At the PBEsol level, CsH2N (Cm) shows a computed smallest direct gap of 1.982 eV.
At the r2SCAN level, intermetallic SrMg<sub>2</sub>Bi<sub>2</sub> (I4/mmm) (biaxially strained by -1% in the (001) plane) shows a computed smallest direct gap of 0.772 eV.